DFT results

| Formula | Space group | Functional | Result |
|---|---|---|---|
| Cu₂BeZrTe₄ | No. 111 | HSE | calculated band gap 1.91 eV |
| ordered Mg₀.₅Cd₀.₅Te | No. 122 | r2SCAN+rVV10, without spin-orbit coupling, averaged at 300 K, over all directions | average hole effective mass 0.77 m0 |